At the HSE06 level, Pt₂SBr₂ [Pmmm] shows a calculated minimum vertical gap between the valence and conduction bands of 1.78 eV.

According to HSEsol, Ba2SrWO6 [R-3] has a calculated minimum vertical gap between the valence and conduction bands of 4.50 eV, a density of 6.95 g cm⁻³ and a formation energy with respect to competing phases of -38 meV/atom.